DFT results

We ran DFT-PBEsol on tetragonal P42/nmc Hf₀.₅Zr₀.₅O₂ co-doped with Gd on 12.5% of cation sites and F on 6.25% of anion sites (fully relaxed, single Hf₁₄Zr₁₄Gd₄O₆₀F₄ SQS) (remark: not checked against measurements) and found that its smallest of the three pseudocubic lattice parameters is 5.111 angstrom, its intermediate axis length of the pseudocubic unit cell is 5.123 angstrom and its length of the longest pseudocubic cell edge is 5.195 angstrom.

We ran r2SCAN on r2SCAN+rVV10 geometries on a C atom (bonded to 3 H and C; one of 4 alike) of intact adsorbed SiH2(NEt2)2 on bare MgO(100) (coverage 0.57 per nm²) and found that its ground-state Bader charge of C is 0.00 e, its q_Bader(C) with the core hole (hole charge included) is -1.10 e, its ΔN_Bader of the adsorbate (core-hole state minus ground state, overestimates charge transfer) is 0.10 and its range of initial-state C 1s core-level shifts among like atoms (max − min) is 0.07 eV.